formula, symmetry, case, theory, result
SrMgPd2Ga, I-4m2, -, LDA, density of states within about 0.4 eV of the Fermi level 0.455 states/eV per atom
beta-molybdenum digermanide, -, "vanadium substituting for Mo, 1 in 9", HISS, density of states within about 0.4 eV of the Fermi level 0.184 states/eV per atom
ScRhNi4, F-43m, "neutral Sc-on-Rh antisite, 24-atom cell", SCAN+rVV10, density of states within about 0.4 eV of the Fermi level 1.034 states/eV per atom; spin polarisation near the Fermi level -34.74 %; net spin moment of the cell 6.867 μB; largest spin moment on one atom 0.475 μB
HfMoN2, P-6m2, "neutral B interstitial, 32-atom cell", r2SCAN, density of states within about 0.4 eV of the Fermi level 0.415 states/eV per atom
CdPtRh2O6, Cmmm, "N substituting for O (2-fold site), 1 in 24", WC, density of states within about 0.4 eV of the Fermi level 0.581 states/eV per atom
Fr2CrSe2, Ibam, "Li substituting for Cr, 1 in 6", mBEEF, density of states within about 0.4 eV of the Fermi level 0.296 states/eV per atom; spin polarisation near the Fermi level 100 %; net spin moment of the cell 19 μB; largest spin moment on one atom 3.734 μB
Ga5AlN2As4, Cm, -, LDA, density of states within about 0.4 eV of the Fermi level 0.033 states/eV per atom
LaAu5Ga2Sn, P4/mmm, "neutral Sn vacancy, 36-atom cell", r2SCAN+SOC, density of states within about 0.4 eV of the Fermi level 0.368 states/eV per atom
Sc3Ir2Cu, P4/mmm, "neutral Sc vacancy (8-fold site), 24-atom cell", PBEsol, density of states within about 0.4 eV of the Fermi level 0.502 states/eV per atom
ScCo4Al3, P4/mmm, "neutral Sc vacancy, 32-atom cell", HSE06, density of states within about 0.4 eV of the Fermi level 0.162 states/eV per atom
Ni2AuSe3, P-3m1, -, HISS, density of states within about 0.4 eV of the Fermi level 0.138 states/eV per atom
RuNiAl12, Amm2, -, LDA, density of states within about 0.4 eV of the Fermi level 0.407 states/eV per atom
Ta2CN, P-3m1, -, PBEsol, density of states within about 0.4 eV of the Fermi level 0.441 states/eV per atom
SrAg2Zn, R3m, "neutral interstitial Ag, 32-atom cell", LDA, density of states within about 0.4 eV of the Fermi level 0.420 states/eV per atom
tetragonal Nb4N3, -, "Co substituting for Nb (4-fold site), 25% Co", HSE06, density of states within about 0.4 eV of the Fermi level 0.422 states/eV per atom
AgAl2Te4, P-42m, "neutral N interstitial, 28-atom cell", HSE06, density of states within about 0.4 eV of the Fermi level 0.308 states/eV per atom
Au10Zn2Bi, P-1, "neutral C interstitial, 26-atom cell", HSE06, density of states within about 0.4 eV of the Fermi level 0.258 states/eV per atom
Ca3Pt7Zn2, C2/m, -, r2SCAN+SOC, density of states within about 0.4 eV of the Fermi level 0.480 states/eV per atom
Au5Ag2Zn5, C2/m, "Cd substituting for Au (next to 4 Ag, 2 Au and 6 Zn), 1 in 15", r2SCAN, density of states within about 0.4 eV of the Fermi level 0.263 states/eV per atom
Ag2ZnAsS4, I-4, "Se substituting for As, 1 in 4", PBEsol, density of states within about 0.4 eV of the Fermi level 0.245 states/eV per atom
Zr2Mo2C3, R3m, -, r2SCAN, density of states within about 0.4 eV of the Fermi level 0.520 states/eV per atom
L12 FePd3, -, "Al substituting for Fe, 25% Al", mBEEF, density of states within about 0.4 eV of the Fermi level 0.678 states/eV per atom; spin polarisation near the Fermi level -32.17 %; net spin moment of the cell 13.68 μB; largest spin moment on one atom 3.504 μB
NbSn3S7Se, P3m1, "Sb substituting for Se, 1 in 4", rVV10, density of states within about 0.4 eV of the Fermi level 0.228 states/eV per atom
SrPtAu11, P-1, "neutral H interstitial, 26-atom cell", r2SCAN, density of states within about 0.4 eV of the Fermi level 0.248 states/eV per atom
Sc3Pd2Cu, P-3m1, -, r2SCAN+SOC, density of states within about 0.4 eV of the Fermi level 0.660 states/eV per atom
NbSn2TeS3Se2, Cm, -, r2SCAN, density of states within about 0.4 eV of the Fermi level 0.252 states/eV per atom
Ti4ZnInO2, P-6m2, "Pb substituting for Ti (site 1 of 2), 1 in 16", r2SCAN, density of states within about 0.4 eV of the Fermi level 0.610 states/eV per atom
NbW3S3Se5, Pm, "As substituting for S (site 2 of 3), 1 in 6", mTASK, density of states within about 0.4 eV of the Fermi level 0.325 states/eV per atom
La2Pd4ZnAl3, C222, -, vdW-DF3-opt1, density of states within about 0.4 eV of the Fermi level 0.678 states/eV per atom
Mg2Au, Pnma, "neutral Mg-on-Au antisite defect, 24-atom cell", LDA, density of states within about 0.4 eV of the Fermi level 0.343 states/eV per atom
TiPd2, I4/mmm, "vanadium substituting for Pd, 1 in 18", HSE06, density of states within about 0.4 eV of the Fermi level 0.395 states/eV per atom; spin polarisation near the Fermi level 0.68 %; net spin moment of the cell 3.161 μB; largest spin moment on one atom 2.483 μB
TaSn3S7Se, P3m1, "Nb substituting for Ta, 1 in 4", optB88-vdW, density of states within about 0.4 eV of the Fermi level 0.205 states/eV per atom